Simulation summary

MnBi₂S₄ (manganese bismuth sulfide) (space group R3̄m, rhombohedral), nanosheet, 1 ML by LDA => magnetic moment 0.71 μB per atom
intermetallic NiPd₂Co (space group P6̄m2, hexagonal) by PBE => lattice constant a 2.698 Å, lattice constant c 8.491 Å, density 10.25 g/cm³, mean distance to the nearest neighbour 2.626 Å, mean distance from Pd to its 12 nearest neighbours 2.665 Å
GeBiSbTe4, Ga substituting for Ge in a sheet, 1 in 4 by PBE (remark: doubtful) => work function 4.62 eV
Zr₂TiSiO₈ (space group C2/m, monoclinic) by MACE-MPA-0 (machine-learned potential) => bulk modulus 212 GPa